formula & case & method & remark & Arrhenius activation energy of the reaction from the adsorbed state (250 °C) [eV] & log10 of the rate constant of the reaction from the adsorbed state in s⁻¹ (250 °C) & log10 of the reverse rate constant in s⁻¹ (250 °C) & log10 of the reaction probability per collision (250 °C) \\
\hline
Cl-terminated α-cristobalite SiO2(101) (4.9 Cl/nm²) & reaction Cl* + aniline → NHPh* + HCl, 1.63 nm² cell, gas at 10 Pa & transition-state theory on optB88-vdW//r2SCAN+rVV10 & r2SCAN+rVV10 missed its lab check on sticking probabilities & 1.09 & 0.4 & 1.7 & -11.7 \\